DFT results

strontium hafnium tin oxide (Sr2HfSnO6) [I4/m], (100) facet, 11.5 Å thick film by r²SCAN → ionization potential 6.30 eV
Sn3SiS4Se4, freestanding sheet by r²SCAN → hole effective mass (harmonic mean over directions) 0.543 mₑ, average in-plane Young's modulus of the sheet 74.95 N/m